DFT results

r²SCAN with HSE06 band edges gives N vacancy in K3P6N11 (space group P4132) (site 12d at 0.12 0.2 0.45) (remark: further charges may be stable) a (2-/3-) triple acceptor level above the valence band of 4.45 eV and a (2-/3-) triple acceptor level below the conduction band of 0.95 eV.